Computed values

At the DFT-r2SCAN level, a V_O (q = 0) center in rutile-type SiO2 ((001) biaxial strain ε = -3.6%, 24-atom cell, Si-rich limit) (remark: doubtful: it includes the strain energy of another functional's geometry) shows an energy of formation of 2.64 eV.